{"compound": "aluminium nitride", "system": "Al monovacancy next to Al-site Si, -1 charge state, S = 1/2, symmetry close to C1", "method": "r2SCAN on HSE06 geometries", "sum of Al atomic spin populations [electrons]": 0.01, "sum of N atomic spin populations [electrons]": 0.99, "sum of Si atomic spin populations [electrons]": 0.00}
{"compound": "β-Si3N4(0001) surface with 6.0 NH2/nm² and 6.0 NH/nm²", "system": "reaction N-H* + SbCl3 → N-SbCl2* + HCl (first ligand exchange), 1.50 nm² simulation cell", "method": "RPBE//r2SCAN+rVV10", "remark": "r2SCAN+rVV10 missed its lab check on barriers; a higher saddle may lie on the way; no saddle was found", "transition-state energy relative to the adsorbed state [eV]": 1.27}
{"compound": "attack of H3PO4 on SiF3-OSn(OH)3 (a cluster representing tin silicate) that breaks the Si–O bond in water", "system": "microsolvated by 3 extra waters, 1 mol/L etchant, associative route", "method": "LC-ωPBE-D3(BJ)/SMD//B3LYP-D4", "remark": "this method missed its lab check; includes the metal's uptake of water; the metal may hold too few waters; forms with a further bridge, which can be much lower, were left out", "G(reactant complex) − G(separated reactants) at 25 °C [kJ/mol]": -49.7, "ΔG_TS1 relative to the sum of the isolated reactants (Si–O bond making, T = 25 °C) [kJ/mol]": -14.0, "Gibbs energy change from the separated reactants to the first intermediate (adduct) at 25 °C [kJ/mol]": -48.2, "ΔG‡ of TS2 (2 H transfers) measured from the separated reactants at 25 °C [kJ/mol]": -19.0, "G(INT2, adduct) − G(separated reactants) at 25 °C [kJ/mol]": -30.4, "Gibbs free energy of TS3 (Si-O bond formation) relative to the separated reactants at 25 °C [kJ/mol]": -19.5}
{"compound": "gas-phase dissociative electron attachment e⁻ + Si(SiMe3)Cl3 → SiCl3 + SiMe3⁻", "method": "CCSD(T)//ωB97X-D3(BJ)", "remark": "not checked against measurements", "thermodynamic energy threshold E_thr at 0 K [eV]": 2.70}
{"compound": "the reaction SiCl* + H* → HCl* + Si* on Co/Si-terminated CoSi2(110)", "method": "r2SCAN+rVV10//rev-vdW-DF2", "remark": "not checked against measurements", "reaction energy relative to isolated adsorbed species, without coadsorbate interactions [eV]": 1.78}
{"compound": "iron-doped wurtzite AlN (4.17% of cation sites)", "system": "zero stress, one Al46Fe2N48 SQS supercell, best unconstrained minimum-energy path found for switching 48 f.u.", "method": "r2SCAN+rVV10", "transition-state cell volume normalised by the number of cation sites [Å³]": 21.27, "ratio of lattice constants c/a at the transition state": 1.616, "calculated bandgap energy (at the transition state) [eV]": 2.06}
{"compound": "2H-phase MoS2 (P63/mmc) with 1.56% As-for-S substitution (dopant concentration 5.8×10²⁰ cm⁻³)", "system": "layered bulk, neutral dopants in a periodic supercell, undoped r2SCAN+rVV10 lattice parameters, without SOC", "method": "HSE06 on r2SCAN+rVV10 geometries", "remark": "this method missed its lab check", "plasma effective mass of holes (undoped host, rigid bands, same carrier density) [m₀]": 0.790, "unscreened plasma frequency ħω_p (rigid-band model of the undoped host, same hole density) [eV]": 1.00}
{"compound": "the reaction SiI* → I* + Si* on Si-terminated Mo5Si3(110)", "method": "optB88-vdW//rev-vdW-DF2", "remark": "the same calculation in rev-vdW-DF2 missed its lab check; an earlier saddle may be higher", "activation barrier relative to the adsorbed reactant [eV]": 0.08}
{"compound": "bare Ta(110) substrate", "system": "ordered monolayer of the thiol C6HF5S (R-SH → RS* + ½ H2, R = pentafluorophenyl), 3.72 × 10¹⁴ molecules/cm², 2 per cell", "method": "rev-vdW-DF2", "remark": "this kind of calculation missed its lab check; such tilts were far too large; a packing with broken molecules is lower, so the layer may not last", "mean tilt angle θ of the tails relative to the surface normal [°]": 10.5}
{"compound": "LaCl3(10-10)", "system": "reaction La(HCOO)* + Cl* + HCOOH(g) → La(HCOO)2* + HCl(g) at a top La atom (originally bonded to 8 Cl), 1.96 nm² cell", "method": "RPBE//r2SCAN+rVV10", "remark": "not checked against measurements", "reaction energy of the ligand uptake step [eV]": 0.15}
{"compound": "cubic ruthenium monoaluminide", "space_group": "Pm-3m, #221", "system": "N_i-O_i defect pair, CsCl type structure, 108-site supercell, 2.42 Å apart, sharing 1 host neighbour, N beside 2 Al and 4 Ru, O beside 2 Al and 2 Ru", "method": "r2SCAN meta-GGA", "remark": "not checked against measurements; the interaction reaches far, so further shells and periodic images may matter", "binding energy (positive for attraction) [eV]": -0.439}
{"compound": "baddeleyite-type hafnium(IV) oxide", "system": "Hf-site Ca next to O-site C, charge 0, spin 1, on the O site with 3 Hf at a mean 2.08 Å, about C1 symmetry, nucleus: Hf with 6 O at 2.10 to 2.17 Å and 1 C at 2.34 Å, 2.34 Å from the atom with the most spin", "method": "DD-PBE0 on HSE06 geometries", "site spin magnetisation (Voronoi-cell integration) [electrons]": 0.083}
{"compound": "gaseous SiCl4(PMe3)", "system": "name: tetrachloro(trimethylphosphine)silicon", "method": "binary-encounter-Bethe (BEB) theory on G0W0 levels//ωB97X-D3(BJ)", "remark": "not checked against measurements", "total electron ionization cross section at 10 eV [Å²]": 0.0436, "total electron ionization cross section at 12 eV [Å²]": 0.939, "total electron ionization cross section at 15 eV [Å²]": 4.48, "total electron ionization cross section at 20 eV [Å²]": 11.7, "total electron ionization cross section at 30 eV [Å²]": 21.7, "total electron ionization cross section at 50 eV [Å²]": 29.1}
{"compound": "gas-phase dissociative electron attachment e⁻ + Co(vtms)(CO)2(NO) → Co(vtms)(CO)2⁻ + NO", "system": "vtms: vinyltrimethylsilane", "method": "PBE0-D3(BJ)//ωB97X-D3(BJ)", "remark": "not checked against measurements; the double hybrid and the other functionals disagree", "thermodynamic energy threshold E_thr at 0 K [eV]": -0.14}
{"compound": "amorphous Al2O3 on an amorphous InGaZnO4 substrate", "system": "O vacancy with added S (charge +6; 0.9 Å into the amorphous InGaZnO4 from the interface; nearest its centre are S at 0.0 Å, O at 1.5 Å and O at 1.5 Å) in a stack", "method": "PBEsol on HSE06 geometries", "remark": "atoms' shifts narrowly missed their lab check; one small model of the interface; includes a wider rearrangement of the stack; an unsure alignment; atoms move off their sites", "defect-induced O 1s XPS binding energy shift in the initial-state approximation for the one atom of the higher-valued of 2 types located 3.5 Å from the center of the defect [eV]": 0.84, "initial-state shift in the 3d binding energy of one indium atom caused by the defect centered 3.5 Å away [eV]": 0.60, "initial-state shift in the 1s binding energy of one oxygen atom caused by the defect centered 3.6 Å away [eV]": 0.90, "initial-state shift in the 2p binding energy of one aluminum atom caused by the defect centered 3.6 Å away [eV]": 1.12}
{"compound": "cubic copper", "space_group": "Fm-3m, #225", "system": "isolated 1.07 nm thick (100) slab, slab of 6 atomic layers, ordered Cl adlayer (7.8 atoms/nm²) on the top surface", "method": "r2SCAN meta-GGA", "relaxed interlayer spacing d_1,2 (layers numbered from the top) [angstrom]": 1.799, "relaxed interlayer spacing d_2,3 (layers numbered from the top) [angstrom]": 1.803, "relaxed interlayer spacing d_3,4 (layers numbered from the top) [angstrom]": 1.790}